* Cl8 Cs1 Ge1 Mn2 in P-3: r2SCAN+U+rVV10 magnetic moment 0.75 μ_B/atom
* KCo2In9 in P6/mmm: r2SCAN magnetic moment 0.00 μ_B/atom
* As2 La1 Pt1 Rh1 in P4/nmm: r2SCAN magnetic moment 0.00 μ_B/atom
* V2Se3S in Pm: r2SCAN+rVV10 magnetic moment 0.36 μ_B/atom
* Ce1 La1 Mn2 O2 Sb2 in P4mm: r2SCAN magnetic moment 0.12 μ_B/atom
* Ag1 Al1 Sc3 in Cmcm: r2SCAN magnetic moment 0.31 μ_B/atom
* Cl6 Cs1 V2 in C2/m: r2SCAN+U+rVV10 magnetic moment 0.56 μ_B/atom
* Br1 I3 Ti2 in Pmn21: r2SCAN+U+rVV10 magnetic moment 0.00 μ_B/atom
* Sc2Co in C2/m: r2SCAN magnetic moment 0.00 μ_B/atom
* Br12 Ca5 Mn1 in C2/m: r2SCAN+U+rVV10 magnetic moment 0.28 μ_B/atom
* Ga2 Pt9 Rh1 in P4/mmm: r2SCAN magnetic moment 0.00 μ_B/atom
* As3 Mn3 Ni1 Rh2 in Amm2: r2SCAN magnetic moment 0.00 μ_B/atom
* Co3 Ni1 O8 in R-3m: r2SCAN+U+rVV10 magnetic moment 0.00 μ_B/atom
* B2 Ba1 Mo1 O6 in P-1: r2SCAN+U magnetic moment 0.00 μ_B/atom
* Ag1 Cs1 F3 in I4/mcm: r2SCAN magnetic moment 0.00 μ_B/atom
* BaSrMnS3 in Pnma: r2SCAN+rVV10 magnetic moment 0.00 μ_B/atom
* K1 Ni1 S4 U2 in Cmcm: r2SCAN magnetic moment 0.62 μ_B/atom
* Cr4 Cu3 S8 in R3m: r2SCAN magnetic moment 0.73 μ_B/atom
* tetragonal Mn2NiGa in I-4m2: r2SCAN magnetic moment 0.15 μ_B/atom
* Pt2 Pu2 Sn1 in P4/mbm: r2SCAN magnetic moment 0.00 μ_B/atom
* Mn1 Mo1 Sb1 in F-43m: r2SCAN magnetic moment 0.00 μ_B/atom
* O8 Pu1 Sr1 Te2 in C2/m: r2SCAN+rVV10 magnetic moment 0.17 μ_B/atom
* Cr1 V12 in R-3m: r2SCAN magnetic moment 0.02 μ_B/atom
* Co1 Ru1 Sn1 Ta1 in F-43m: r2SCAN magnetic moment 0.50 μ_B/atom